Calculated properties

When Rh2ZnB (space group Cmcm) is calculated with PBEsol, the energy of formation is -0.45 eV/atom.
When monoclinic Ca4Sn2S3O5 (space group Pm) is calculated with MACE-MPA-0 (machine-learned potential), the energy of formation is -2.05 eV/atom.
We ran PBEsol on tetragonal LaIrSn3 (space group I4mm) and found that its energy of formation is -0.60 eV/atom.
When CoCuIn3 (space group P3m1) is calculated with r2SCAN, the energy of formation is 0.00 eV/atom.
We ran r2SCAN on trigonal Ni9Ga3BC2 (space group P-3m1) and found that its energy of formation is -0.12 eV/atom.
When triclinic RbCdBiBr5Cl (space group P1) is calculated with HSE06, the energy of formation is -1.22 eV/atom.
When In4Al2P3Sb3 (space group R3) is calculated with r2SCAN, the energy of formation is -0.26 eV/atom.
When tetragonal yttrium pyrogermanate is calculated with HSE06, the energy of formation is -2.73 eV/atom.
We ran HSE06 on tetragonal CaPd2Zn2 (space group I4/mmm) (remark: doubtful: it includes the strain energy of another functional's geometry) and found that its energy of formation is -0.67 eV/atom.
We ran WC on monoclinic LiCu2TaSe2S2 (space group P2) and found that its energy of formation is -0.70 eV/atom.
We ran r2SCAN on KBiSeTe (space group R3m) and found that its energy of formation is -0.82 eV/atom.
We ran PET-OMAD-S+D3(BJ) (machine-learned potential) on monoclinic BiS2 (bismuth disulfide) (space group C2/m) and found that its energy of formation is -0.49 eV/atom.
We ran HSE06 on hexagonal GaAl2C (space group P63/mmc) (remark: doubtful: it includes the strain energy of another functional's geometry) and found that its energy of formation is -0.07 eV/atom.
We ran r2SCAN on orthorhombic Ag4Cu (space group Pmmm) and found that its energy of formation is 0.07 eV/atom.
When Sc3ZrO6 (space group P21/m) is calculated with rev-vdW-DF2 (remark: doubtful: it includes the strain energy of another functional's geometry), the energy of formation is -3.64 eV/atom.
We ran rSCAN on orthorhombic MgHg4SeTe4 (space group Imm2) (remark: doubtful: it includes the strain energy of another functional's geometry) and found that its energy of formation is -0.40 eV/atom.
When tetragonal MgIn2Ga2 (space group P4/mbm) is calculated with r2SCAN, the energy of formation is 0.01 eV/atom.
We ran r2SCAN on orthorhombic Hf3MnN (space group Cmcm) and found that its energy of formation is -0.77 eV/atom.
When In4PSb3 (space group R3m) is calculated with PET-OMAD-S (machine-learned potential), the energy of formation is -0.07 eV/atom.
When orthorhombic TlIn3Cu2Cl4Br4 (space group Amm2) is calculated with OFR2 (remark: doubtful: it includes the strain energy of another functional's geometry), the energy of formation is -0.78 eV/atom.
We ran PET-MAD-S 1.6 (machine-learned potential) on orthorhombic AgTeCl3F3 (space group Fmm2) and found that its energy of formation is -1.20 eV/atom.
When triclinic Ni4Bi2Sb2As3P (space group P1) is calculated with PBEsol, the energy of formation is -0.20 eV/atom.
We ran r2SCAN on hexagonal Fe6In2B (space group P-62m) and found that its energy of formation is 0.06 eV/atom.
When monoclinic Mn2GeBr6 (space group C2/m) is calculated with vdW-DF-C09, the energy of formation is -0.99 eV/atom.
When BaCaNi4Ge2 (space group P-6m2) is calculated with r2SCAN, the energy of formation is -0.41 eV/atom.
When Ti4Ni5Ag3Al4 (space group P-43m) is calculated with PBEsol, the energy of formation is -0.39 eV/atom.
We ran PET-OMat-S (machine-learned potential) on triclinic Cd2SnPbAs2Sb2 (space group P1) and found that its energy of formation is -0.01 eV/atom.
We ran TM on monoclinic Sr2AlTe4 (space group P21/m) (remark: doubtful: it includes the strain energy of another functional's geometry) and found that its energy of formation is -1.15 eV/atom.
When La3Ag3In (space group P-1) is calculated with PBEsol (remark: doubtful: it relaxed to a cell whose proportions differ from the given one's by over 8%), the energy of formation is -0.28 eV/atom.
When Cs2GeBr3Cl2I (space group Cm) is calculated with HSE06, the energy of formation is -1.29 eV/atom.
When monoclinic LiCrBr4 (space group P2/m) is calculated with r2SCAN+rVV10, the energy of formation is -1.48 eV/atom.
We ran PBEsol on monoclinic ScCr5 (space group C2/m) and found that its energy of formation is 0.23 eV/atom.